First-principles data

We ran LDA on anti-CdI2-type Ti2O(10-10) in P-3m1, no. 164 (t_film = 5.2 Å) and found that its density of states within about 0.2 eV of the Fermi level is 1.659 states/eV per atom.